DFT results

SnLi2N2 in P-3m1, (11-20) surface, 6.5 Å thick layer / DFT (PBEsol) / EA: 3.56 eV
Hf5Sc in P-62m, (10-10) surface, 14.3 Å thick layer / DFT (PBEsol) / DOS within ~0.2 eV of EF: 0.820 states/eV per atom
FeAsS in P2_1/c, (001) surface, 7.9 Å thick layer / PW91 (remark: doubtful) / calculated band gap: 0.00 eV [observed: bulk FeAsS (P21/c): band gap = 0.78 eV]
HfCdZnGeO6 in R3 / MACE-MPA-0+D3(BJ) (machine-learned potential) / Debye temperature ΘD from the average sound velocity: 502.1 K
SnZnO3 in C2/m, (001) surface, 6.0 Å thick layer / HSE06@PBE / calculated band gap: 3.29 eV [observed: SnZnO3 (phase not stated): band gap = 3.5 eV (1e+20 carriers per cm³)]
MoWSe2Te2 in P-6m2, neutral Li interstitial, 24-atom simulation cell / hybrid DFT (HSE06) (remark: doubtful) / net spin magnetisation per cell: 1 μ_B
AlGaSc2S6 in Cm / DFT (PBEsol) / orientationally averaged effective hole mass (harmonic average): 0.531 m_0
Pb8AuAg in C222 / PBE+D3(BJ) (remark: doubtful: the cell and its end members may not have kept one structure) / enthalpy of mixing ΔH_mix from the Ccce end members AuPb4 and AgPb4: 0.429 meV atom⁻¹
InAs, thin (110)-oriented layer, t ≈ 13 Å, outermost As atoms replaced with N / r2SCAN+D3(BJ)-ATM / electron work function: 4.69 eV
HfZrO4 in I-4m2 / DFT (PBEsol) (remark: doubtful: it includes the strain energy of another functional's geometry) / ΔHf: -3.57 eV atom⁻¹
InTaS2 in P-6m2, (11-20) surface, 8.2 Å thick layer / CHGNet 0.3.0 (machine-learned potential) / surface energy: 0.63 J m-2
Al4TaTi in Amm2, (010) surface, 5.8 Å thick layer / DFT (LDA) / average nearest-neighbor distance ⟨dNN⟩: 2.712 angstrom / film thickness (nucleus to nucleus): 4.098 angstrom / minimum atomic pair distance r_min: 2.648 angstrom
Si2GeO6 in C222 / DFT (PBE) (remark: doubtful: it includes the strain energy of another functional's geometry) / enthalpy of mixing ΔH_mix from the P6422 end members SiO2 and GeO2: 5.509 meV atom⁻¹
GaInPAs in P3m1, (11-20) surface, 8.1 Å thick layer / PW91 / EA: 3.67 eV
Zn2CdO3 in Cm / hybrid DFT (HSE06) / calculated widest band gap in the vicinity of the Fermi level: 1.808 eV / calculated HOMO-LUMO energy gap ΔEHL: 1.808 eV
SnGeS2Se2 in Cm / PBE+D3(BJ) (remark: doubtful: the gap is so narrow that the bands may be crossed or inverted) / calculated band gap: 0.14 eV
In2AlP3 in I-4m2 / SevenNet-0 (machine-learned potential) / ΔHf: -0.35 eV atom⁻¹
Al5P3As2 in R3m / DFT (r2SCAN) / orientationally averaged effective hole mass (harmonic average): 0.331 m_0
Mg2RbCsBr3I3 in P-6m2 / BLYP+D3 (remark: doubtful: the cell and its end members may not have kept one structure) / enthalpy of mixing ΔH_mix from the P-6m2 end members Cs2Mg2Br3I3 and Rb2Mg2Br3I3: 0.630 meV atom⁻¹
TaGeC2 in P6_3mc / DFT (LDA) / cell volume per atom: 12.8 Å^3/atom
Rb3CsH4 in Pm-3m, neutral H self-interstitial, 32-atom simulation cell / PBE+D3(BJ) / net spin magnetisation per cell: 1 μ_B / maximum spin magnetic moment on a single atom: 0.282 μ_B
AlMo2N3 in R32 / MS2 / DOS within ~0.4 eV of EF: 0.217 states/eV per atom
L12 Co3Ta / DFT (PBEsol) / ΔHf: -0.27 eV atom⁻¹
NiFe4 in I4/mmm / revPBE / DOS within ~0.2 eV of EF: 0.892 states/eV per atom / near-EF spin polarization: -63.64 % / maximum spin magnetic moment on a single atom: 2.769 μ_B
hcp Fe in P63/mmc, (0001) surface, 15.4 Å film / DFT (LDA) (remark: doubtful) / DOS within ~0.2 eV of EF: 1.418 states/eV per atom
RuSc, thin (110)-oriented layer, t ≈ 9 Å, outermost Sc atoms replaced with Zr / DFT (PBE) / electron work function: 4.17 eV
rock-salt RbH in Fm-3m, K substituting for Rb, 1 in 27 / MACE-MPA-0 (machine-learned potential) / substitutional energy: -0.04 eV
Ta3SiGe5 in C2 / DFT (PBEsol) / cell volume per atom: 15.6 Å^3/atom
Mo2W3Nb2 in C2/m / DFT (LDA) / lattice parameter a: 9.966 angstrom / b: 3.146 angstrom / c: 7.060 angstrom / D_calc: 14.09 g/cm^3 / average nearest-neighbor distance ⟨dNN⟩: 2.713 angstrom / lattice angle β of the conventional cell: 98.25 degrees
InGa3Te4 in P3m1, As substituting for Te (site 1 of 4), 6.25% As / PBE+D3 (remark: doubtful: the moment doesn't fit the electron count, so bands are partly filled on this k-mesh) / net spin magnetisation per cell: 0.535 μ_B / maximum spin magnetic moment on a single atom: 0.064 μ_B
α-Al, (111) surface, 9.3 Å thick layer / DFT (PBEsol) / DOS within ~0.2 eV of EF: 0.485 states/eV per atom
beta-Ge3N4 in P6_3/m, C at the N position (site 2 of 2), 1/16 substitution / DFT (PBE) / net spin magnetisation per cell: 1 μ_B / maximum spin magnetic moment on a single atom: 0.380 μ_B